## ZrN(100) + 19.1 H/nm² (adsorbed on the bare surface), removal of one surface atom as ZrH(g), in-plane supercell area: 0.84 nm2
rev-vdW-DF2//r²SCAN+rVV10 results
remark: not checked against measurements; a rebuilt layer, which a real surface needn't reach; an upper bound
removal energy at the easiest site found, with any ligands taken from the surface: 9.19 eV

## initially unpassivated iridium (111) surface with oxygen adsorbed to an areal density of 11.8 atoms/nm², removal of one surface atom as Ir(g), in-plane supercell area: 0.76 nm2
rev-vdW-DF2//r²SCAN+rVV10 results
remark: not checked against measurements; a rebuilt layer, which a real surface needn't reach; an upper bound
removal energy at the easiest site found, with any ligands taken from the surface: 7.87 eV